According to ωB97X-D3(BJ), the transition state of the gas-phase ligand exchange Cu(acac)2 + Al(C2H5)3 → Cu(C2H5)(acac) + Al(C2H5)2(acac) (doublet path, step 1 of 2; acac: acetylacetonate) has a Al-O distance (bond that the reaction forms) of 2.01 Å and a Al-O Mayer bond order (bond that the reaction forms) of 0.38.